Task: estimate the DFT-PBEsol result for lanthanum lutetium oxide [P21/m].
Answer: minimum distance from O to its nearest neighbors 2.161 Å and longest O bond length in the first coordination shell 2.453 Å